According to r²SCAN, the Cu3Au-type Pt₃In(111) surface (remark: on (111), S next to In and Pt, H to Pt) has an adsorption energy ΔE_ads of H₂S dissociated into neighboring fragments, calculated with r2SCAN of -0.96 eV.

According to r²SCAN, the K₂NaBP₂(001) surface [C2/m] has an E_surf of 0.4 J/m².

According to r²SCAN, LaB₁₂ [Fm-3m] has a crystallographic density Dx of 4.02 g/cm3, a cohesive energy of 6.21 eV atom⁻¹ and a N(EF) of 0.084 per eV per atom.

According to r2SCAN+rVV10, Cu₈Sn [I4/mmm] has an elongation of the Wulff shape of 1.04, a flatness of the equilibrium crystal shape of 1, a Wulff area fraction of the main facet family of 44 %, a Wulff-shape surface energy Σγ_hkl A_hkl/ΣA_hkl of 1.57 J/m², an energy of formation of a 5 nm nanocrystal of 0.183 eV atom⁻¹ and an equilibrium crystal shape (ECS) sphericity Ψ of 0.95.